HSE06 run on Tl2MnBr4Cl (space group P4/mmm, No. 123) finished: calculated single-spin-channel band gap = 4.00 eV
r2SCAN run on ScFe2Pt9 (space group P4/mmm, No. 123) finished: ⟨V_Bader⟩(Sc) = 9.0 Å3, ⟨V_Bader⟩(Fe) = 9.6 Å3, ⟨V_Bader⟩(Pt) = 16.9 Å3
r2SCAN run on Ti5VC3 (space group C2/m, No. 12) finished: elastic modulus c44 = 99.6 GPa, elastic modulus c55 = 147 GPa, elastic modulus c66 = 98.4 GPa, elastic modulus c15 = -4.0 GPa, elastic modulus c25 = 14.5 GPa, elastic modulus c35 = 2.5 GPa
r2SCAN run on La2CuPtO6 (space group P21/c) (remark: elastically unstable) finished: crystal density = 8.33 g cm⁻³
r2SCAN run on HfVAu4 (space group P4/mmm, No. 123) finished: DOS(E_F) (with SOC) = 0.35 per eV per atom
r2SCAN run on SrPtAgGa2 (space group P4/nmm) finished: bulk modulus B = 83 GPa
r2SCAN run on CoNiP (space group F-43m, No. 216) finished: logarithmic derivative of the magnetic moment with respect to volume = 4.52, hydrostatic bulk modulus = 199 GPa
r2SCAN+U run on KSrMnO4 (space group P212121, No. 19) finished: effective mass of electrons = 3.90 m₀
r2SCAN+rVV10 run on Ge4SiS6 (space group Cc, No. 9) finished: mean Bader charge on germanium atoms = 0.88 e, mean Bader charge on silicon atoms = 2.68 e, mean Bader charge on sulfur atoms = -1.04 e
r2SCAN run on Rb2TeO3 (rubidium tellurite) (space group C2/m, No. 12) finished: ΔH_f = -1.60 eV atom⁻¹
r2SCAN run on MgCu2Si2 (space group I4/mmm, No. 139) finished: ΔH_f = -0.08 eV atom⁻¹
r2SCAN run on Na2TcF6 (space group P-3m1, No. 164) finished: mean Bader charge on sodium atoms = 0.93 e, mean Bader charge on technetium atoms = 2.40 e, mean Bader charge on fluorine atoms = -0.71 e
r2SCAN run on Ca3Au2Ga (space group P4/mmm) finished: spectral position of the reflectivity minimum = 560 nm, reflectance at the dip minimum = 48 %
r2SCAN+rVV10 run on FrTlH (space group R-3m, No. 166) finished: plasma energy ħω_p = 0.49 eV, v_F,rms = 2.22 ×10⁵ m/s, λ × ρ_0 = 533 ×10⁻¹⁶ Ω m², lowest plasma frequency ω_p = 0.12 eV, maximum Drude plasma frequency = 0.59 eV, best-axis ρλ = 370 ×10⁻¹⁶ Ω m²
r2SCAN run on BaCu5Al2 (space group Immm, No. 71) finished: ⟨V_Bader⟩(Ba) = 24.4 Å3, ⟨V_Bader⟩(Cu) = 18.2 Å3, ⟨V_Bader⟩(Al) = 12.0 Å3
r2SCAN+U run on BaLaMn2O5 (space group P4/mmm) finished: ΔH_f = -2.82 eV atom⁻¹
r2SCAN run on Rb2ZnH4 (space group Pnma, No. 62) finished: Zn–H nearest-neighbor distance = 1.64 Å, Rb–H nearest-neighbor distance = 2.89 Å
r2SCAN run on IrCu2Ga8 (space group C2/m, No. 12) finished: bandwidth of hyperbolic dispersion = 0.00 eV, ⟨ε_2^inter⟩ (800–2500 nm) = 54
r2SCAN+rVV10 run on GeSb2Te4 (space group Pbam) finished: band center ε_5p − E_VBM of occupied Sb states = -3.70 eV, occupation n_5s per Te atom = 1.9, band center ε_5s − E_VBM of occupied Te states = -11.25 eV, occupation n_5p per Te atom = 4.2, band center ε_5p − E_VBM of occupied Te states = -2.79 eV
r2SCAN run on RbNa2AsO4 (space group I-42m, No. 121) finished: occupation n_4p per Rb atom = 6.0, band center ε_4p − E_VBM of occupied Rb states = -8.63 eV, occupation n_4s per As atom = 0.5, band center ε_4s − E_VBM of occupied As states = -7.08 eV, occupation n_4p per As atom = 1.2, band center ε_4p − E_VBM of occupied As states = -3.64 eV
r2SCAN run on Sr2MgGa4Sn3 (space group P-4m2, No. 115) finished: calculated bandgap energy = 0.00 eV
r2SCAN run on Mg6MnS8 (space group Fm-3m, No. 225) finished: E_above_hull = 14 meV atom⁻¹, crystal binding energy relative to isolated atoms = 3.96 eV atom⁻¹, crystal density = 2.76 g cm⁻³
r2SCAN run on YZr3N4 (space group Cmmm, No. 65) finished: C_abs/V of a small sphere in water (400–700 nm) = 57 μm²/μm³, C_abs/V of a small sphere in water (700–1350 nm) = 1.2 μm²/μm³
r2SCAN+rVV10 run on InSbTe2 (space group P21/m, No. 11) finished: main component V_zz of the EFG tensor at In = 4.33 ×10²¹ V/m², indium electric field gradient (EFG) asymmetry parameter = 0.04, size of the In NMR quadrupolar coupling C_Q = 80.8 MHz, highest In NQR frequency = 13.5 MHz, main component V_zz of the EFG tensor at Sb = 8.30 ×10²¹ V/m², antimony electric field gradient (EFG) asymmetry parameter = 0.06